* Cu7Si2 (P-3m1): MACE-MPA-0 (machine-learned potential) average volume per atom 12 A^3/atom
* SnZn3Se3Te (R3m): MACE-MPA-0 (machine-learned potential) average volume per atom 28 A^3/atom
* Y3Cd2Al7 (R-3m, rhombohedral): r2SCAN average volume per atom 20 A^3/atom
* LaCrN2 (P3121, trigonal): PBEsol average volume per atom 14 A^3/atom
* ordered Hf0.75Zr0.25Se0.75Te1.25 (P3m1, trigonal), P = 3 GPa: r²SCAN+D3(BJ) average volume per atom 26 A^3/atom
* Au2CuIn (I-4m2, tetragonal): PBEsol average volume per atom 17 A^3/atom
* BaAl2SnO6 (P21/c), at 2.5 GPa: r2SCAN average volume per atom 13 A^3/atom
* Au2Ag3 (Immm, orthorhombic): EAM (force field) average volume per atom 17 A^3/atom
* CaLaY2Te4 (P2/m, monoclinic): r2SCAN average volume per atom 31 A^3/atom
* MoCo2NiSi5 (Cm, monoclinic), +0.5% uniaxial strain parallel to [001]: GFN1-xTB (tight binding) average volume per atom 15 A^3/atom
* PtPd3Ni2Si3 (Amm2), +1.5% biaxial strain in the (001) plane: PBEsol average volume per atom 13 A^3/atom
* Ni4In5 (I4/mmm, tetragonal): r²SCAN+rVV10 average volume per atom 16 A^3/atom